Calculated properties

Ca2MgWN4 in Pmn2_1, No. 31, electrons as charge carriers by r2SCAN + SOC -> S at carrier concentration 1e+18 cm⁻³ and T = 900 K -740 μV K⁻¹, S at carrier concentration 1e+19 cm⁻³ and T = 900 K -542 μV K⁻¹, S at carrier concentration 1e+20 cm⁻³ and T = 900 K -345 μV K⁻¹, S at carrier concentration 1e+21 cm⁻³ and T = 900 K -157 μV K⁻¹